Computed values

non-crystalline Ga-Zn oxide of metal composition Ga:Zn = 5:1, Ga atom (bonded to 4 O; 2.28 Å from the defect) at an O vacancy holding one H (charge -1; as H on metal; the missing O was bonded to 3 Ga; nearest metals Ga at 1.5 Å, Ga at 1.5 Å, Ga at 1.8 Å, Ga at 3.3 Å and Ga at 3.5 Å) / r²SCAN (remark: such values missed their lab check; a learned potential made the glass; metals trap two of the electrons) / ⁷¹Ga quadrupolar coupling constant C_Q: 13.5 MHz / electric-field-gradient (EFG) asymmetry η: 0.84